- TaNbC2 (P-3m1, No. 164), Cl at the C position (Cl_C) (next to 4 Nb and 1 Ta), 1 out of 16: DFT (PBEsol) (remark: doubtful) substitutional energy 2.68 eV